First-principles data

Q: What does MACE-MPA-0 (machine-learned potential) give for the (110) surface of LiYS2 [I41/amd] (9.5 Å film)?
A: The surface energy per unit area is 0.87 J m⁻².